We ran LDA on r2SCAN+rVV10 geometries on a freestanding (-111)-oriented monoclinic HfO2 (P21/c) thin film with a thickness of 5 cation layers (with 3 H2O taken up on each face per 44 Å² cell) (remark: the same calculation in r2SCAN+rVV10 missed its lab check) and found that its surface energy (mean of both faces, relative to the crystal and free H2O at 0 K) is -0.40 J/m2 and its adsorption energy per H2O relative to the bare film (negative if favorable) is -1.630 eV.